Computed values

We ran r2SCAN+rVV10 on Bi₂Ga₂Se₅ [P-3m1] and found that its net magnetic moment is 0.0 μB/atom.
When the (001) surface plane of KSbS₂ [C2/c] is calculated with r2SCAN+rVV10, the surface energy is 0.3 J/m2.
We ran r2SCAN+rVV10 on the (010) surface of Hf2ZnN [Cmcm] and found that its work function is 4.7 eV.
We ran DFT (r2SCAN) on Be₂TeS [I-42d] and found that its lattice thermal conductivity along a at 300 K by the Boltzmann equation in r2SCAN is 30.82 W/(m K), its lattice thermal conductivity along b at 300 K by the Boltzmann equation in r2SCAN is 30.82 W/(m K), its lattice thermal conductivity along c at 300 K by the Boltzmann equation in r2SCAN is 34.63 W/(m K), its free path beyond which half of the heat is carried at 300 K by the Boltzmann equation in r2SCAN is 361.3 nm, its mean lattice thermal conductivity with one isotope of each element at 300 K by the Boltzmann equation in r2SCAN is 37.02 W/(m K) and its share of the heat-carrying phonons' scattering that is by four-phonon collisions at 300 K by the Boltzmann equation in r2SCAN is 3.3 %.